{"formula": "W6O15N", "sg": "Pmma", "xc": "r2SCAN meta-GGA", "density [g/cc]": 8.11, "decomposition energy (negative if stable) [meV atom⁻¹]": 45, "E_coh [eV/atom]": 6.46, "density of states at the Fermi level [per eV per atom]": 0.30}
{"formula": "La2NdGa3Al2O12", "sg": "I41/acd", "case": "(100) surface", "xc": "r2SCAN meta-GGA", "remark": "may be polar", "specific surface energy [J/m2]": 1.5}